Computed values

compound & symmetry & observed & method & net magnetic moment μ [μB per atom] \\
\hline
RhIrPt & I4mm & - & r2SCAN & 0.19 \\
Sr3LaCo2O8 & Amm2 & La0.5Sr1.5CoO4 (alloy, K2NiF4 type, I4/mmm): saturation moment per atom 0.071 μB (0 K) & r2SCAN+U & 0.00 \\
FeAlF6 & Imma & - & r2SCAN+U & 0.00 \\
CrTaO2(OH)4 & P1 & - & r2SCAN & 0.00 \\
Ca5Au3 & I4/mcm & - & PBE & 0.00 \\
Cs2Co3Se4 & Ibam & - & r2SCAN & 0.00 \\
AcCuO3 & Pm-3m & - & r2SCAN & 0.00 \\
manganese metavanadate & C2/m & - & r2SCAN+U & 0.00 \\
Rb2NaCoH6 & Fm-3m & - & PBE & 0.00 \\
HClO & P212121 & - & r2SCAN+rVV10 & 0.00 \\
RbCuGe2S5 & P2221 & - & r2SCAN+rVV10 & 0.00 \\
Lu3Pt5Si & P-62m & - & PBE & 0.00 \\